First-principles data

[r²SCAN] ZnInGaO4 (R3m), Pb on Zn's site, ordered model, charge +2: distance of the lead atom from its nominal lattice position = 0.02 Å